{"formula": "Sr2InTaO6", "sg": "P21/c", "case": "at 300 K", "xc": "r²SCAN", "intragranular κ_lat along the a axis (grain size 100 nm) [W/m-K]": 3.0, "lattice thermal conductivity κ_L of an individual 100 nm crystallite along the b axis [W/m-K]": 3.0, "c-axis κ_ph within one 100 nm crystallite [W/m-K]": 3.1}
{"formula": "ScSeS", "sg": "No. 2", "case": "at 300 kelvin", "xc": "r²SCAN", "intragranular κ_lat along the a axis (grain size 100 nm) [W/m-K]": 2.3, "lattice thermal conductivity κ_L of an individual 100 nm crystallite along the b axis [W/m-K]": 2.4, "c-axis κ_ph within one 100 nm crystallite [W/m-K]": 1.9}
{"formula": "Ag3Ga2AlSe6", "sg": "I-4", "case": "at 300 K", "xc": "r²SCAN", "intragranular κ_lat along the a axis (grain size 100 nm) [W/m-K]": 0.62, "lattice thermal conductivity κ_L of an individual 100 nm crystallite along the b axis [W/m-K]": 0.62, "c-axis κ_ph within one 100 nm crystallite [W/m-K]": 0.51}
{"formula": "ErTaO4", "sg": "No. 13", "case": "at 600 kelvin", "xc": "r²SCAN", "intragranular κ_lat along the a axis (grain size 100 nm) [W/m-K]": 3.2, "lattice thermal conductivity κ_L of an individual 100 nm crystallite along the b axis [W/m-K]": 2.2, "c-axis κ_ph within one 100 nm crystallite [W/m-K]": 3.2}
{"formula": "Sr6HoSc(BO3)6", "sg": "R-3", "case": "at 300 K", "xc": "r²SCAN", "intragranular κ_lat along the a axis (grain size 100 nm) [W/m-K]": 1.3, "lattice thermal conductivity κ_L of an individual 100 nm crystallite along the b axis [W/m-K]": 1.3, "c-axis κ_ph within one 100 nm crystallite [W/m-K]": 1.5}
{"formula": "FeIn2S4", "sg": "No. 121", "case": "at 600 kelvin", "xc": "r²SCAN+rVV10", "intragranular κ_lat along the a axis (grain size 100 nm) [W/m-K]": 2.4, "lattice thermal conductivity κ_L of an individual 100 nm crystallite along the b axis [W/m-K]": 2.4, "c-axis κ_ph within one 100 nm crystallite [W/m-K]": 2.1}
{"formula": "Cu2FeSiSe4", "sg": "I-42m", "case": "at 600 K", "xc": "r²SCAN", "intragranular κ_lat along the a axis (grain size 100 nm) [W/m-K]": 1.7, "lattice thermal conductivity κ_L of an individual 100 nm crystallite along the b axis [W/m-K]": 1.7, "c-axis κ_ph within one 100 nm crystallite [W/m-K]": 1.4}
{"formula": "BaMg2O3", "sg": "No. 71", "case": "at 600 kelvin", "xc": "r²SCAN", "intragranular κ_lat along the a axis (grain size 100 nm) [W/m-K]": 4.3, "lattice thermal conductivity κ_L of an individual 100 nm crystallite along the b axis [W/m-K]": 4.6, "c-axis κ_ph within one 100 nm crystallite [W/m-K]": 2.9}
{"formula": "GdBi2AuO6", "sg": "P2/m", "case": "at 300 K", "xc": "r²SCAN", "intragranular κ_lat along the a axis (grain size 100 nm) [W/m-K]": 3.4, "lattice thermal conductivity κ_L of an individual 100 nm crystallite along the b axis [W/m-K]": 3.8, "c-axis κ_ph within one 100 nm crystallite [W/m-K]": 3.7}
{"formula": "ZnTiN2", "sg": "No. 122", "case": "at 600 kelvin", "xc": "r²SCAN", "intragranular κ_lat along the a axis (grain size 100 nm) [W/m-K]": 6.8, "lattice thermal conductivity κ_L of an individual 100 nm crystallite along the b axis [W/m-K]": 6.8, "c-axis κ_ph within one 100 nm crystallite [W/m-K]": 7.8}
{"formula": "Sr2PN3", "sg": "No. 64", "case": "at 600 kelvin", "xc": "r²SCAN", "intragranular κ_lat along the a axis (grain size 100 nm) [W/m-K]": 3.3, "lattice thermal conductivity κ_L of an individual 100 nm crystallite along the b axis [W/m-K]": 1.9, "c-axis κ_ph within one 100 nm crystallite [W/m-K]": 2.3}
{"formula": "LaBiO3", "sg": "No. 148", "case": "at 300 kelvin", "xc": "r²SCAN", "intragranular κ_lat along the a axis (grain size 100 nm) [W/m-K]": 1.9, "lattice thermal conductivity κ_L of an individual 100 nm crystallite along the b axis [W/m-K]": 1.9, "c-axis κ_ph within one 100 nm crystallite [W/m-K]": 1.7}
{"formula": "MgCrBO4", "sg": "No. 62", "case": "at 600 kelvin", "xc": "r²SCAN+U", "intragranular κ_lat along the a axis (grain size 100 nm) [W/m-K]": 4.0, "lattice thermal conductivity κ_L of an individual 100 nm crystallite along the b axis [W/m-K]": 8.8, "c-axis κ_ph within one 100 nm crystallite [W/m-K]": 9.2}
{"formula": "ZnSnSbP", "sg": "No. 9", "case": "at 300 kelvin", "xc": "r²SCAN+rVV10", "intragranular κ_lat along the a axis (grain size 100 nm) [W/m-K]": 5.7, "lattice thermal conductivity κ_L of an individual 100 nm crystallite along the b axis [W/m-K]": 5.6, "c-axis κ_ph within one 100 nm crystallite [W/m-K]": 5.4}
{"formula": "Ba3Fe3TaSi2O14", "sg": "No. 150", "case": "at 600 kelvin", "xc": "r²SCAN+U", "intragranular κ_lat along the a axis (grain size 100 nm) [W/m-K]": 1.1, "lattice thermal conductivity κ_L of an individual 100 nm crystallite along the b axis [W/m-K]": 1.1, "c-axis κ_ph within one 100 nm crystallite [W/m-K]": 1.5}
{"formula": "Sr3Cr(BO3)3", "sg": "No. 148", "case": "at 300 kelvin", "xc": "r²SCAN+U", "intragranular κ_lat along the a axis (grain size 100 nm) [W/m-K]": 2.1, "lattice thermal conductivity κ_L of an individual 100 nm crystallite along the b axis [W/m-K]": 2.1, "c-axis κ_ph within one 100 nm crystallite [W/m-K]": 2.8}
{"formula": "Rb2CuTaS4", "sg": "No. 70", "case": "at 300 kelvin", "xc": "r²SCAN+rVV10", "intragranular κ_lat along the a axis (grain size 100 nm) [W/m-K]": 1.5, "lattice thermal conductivity κ_L of an individual 100 nm crystallite along the b axis [W/m-K]": 0.53, "c-axis κ_ph within one 100 nm crystallite [W/m-K]": 0.36}
{"formula": "hexagonal LiZnSb", "sg": "No. 186", "case": "at 300 kelvin", "xc": "r²SCAN", "intragranular κ_lat along the a axis (grain size 100 nm) [W/m-K]": 1.6, "lattice thermal conductivity κ_L of an individual 100 nm crystallite along the b axis [W/m-K]": 1.6, "c-axis κ_ph within one 100 nm crystallite [W/m-K]": 1.9}
{"formula": "BaMnAsF", "sg": "P4/nmm", "case": "at 300 K", "xc": "r²SCAN", "intragranular κ_lat along the a axis (grain size 100 nm) [W/m-K]": 4.8, "lattice thermal conductivity κ_L of an individual 100 nm crystallite along the b axis [W/m-K]": 4.8, "c-axis κ_ph within one 100 nm crystallite [W/m-K]": 2.3}
{"formula": "Y2CSe", "sg": "No. 160", "case": "at 300 kelvin", "xc": "r²SCAN", "intragranular κ_lat along the a axis (grain size 100 nm) [W/m-K]": 7.2, "lattice thermal conductivity κ_L of an individual 100 nm crystallite along the b axis [W/m-K]": 7.2, "c-axis κ_ph within one 100 nm crystallite [W/m-K]": 5.5}
{"formula": "Ag2MgSnTe4", "sg": "I-4", "case": "at 300 K", "xc": "r²SCAN+rVV10", "intragranular κ_lat along the a axis (grain size 100 nm) [W/m-K]": 0.69, "lattice thermal conductivity κ_L of an individual 100 nm crystallite along the b axis [W/m-K]": 0.69, "c-axis κ_ph within one 100 nm crystallite [W/m-K]": 0.61}
{"formula": "MgSnF6", "sg": "No. 148", "case": "at 300 kelvin", "xc": "r²SCAN", "intragranular κ_lat along the a axis (grain size 100 nm) [W/m-K]": 4.4, "lattice thermal conductivity κ_L of an individual 100 nm crystallite along the b axis [W/m-K]": 4.4, "c-axis κ_ph within one 100 nm crystallite [W/m-K]": 5.8}
{"formula": "Ag4SnP10", "sg": "No. 160", "case": "at 600 kelvin", "xc": "r²SCAN", "remark": "metallic, and in good metals electrons carry most of the heat; the lattice part leaves out scattering by electrons, so may be too high", "intragranular κ_lat along the a axis (grain size 100 nm) [W/m-K]": 0.84, "lattice thermal conductivity κ_L of an individual 100 nm crystallite along the b axis [W/m-K]": 0.84, "c-axis κ_ph within one 100 nm crystallite [W/m-K]": 0.92}
{"formula": "GdLu7O12", "sg": "I212121", "case": "at 300 K", "xc": "r²SCAN", "intragranular κ_lat along the a axis (grain size 100 nm) [W/m-K]": 5.7, "lattice thermal conductivity κ_L of an individual 100 nm crystallite along the b axis [W/m-K]": 5.5, "c-axis κ_ph within one 100 nm crystallite [W/m-K]": 5.5}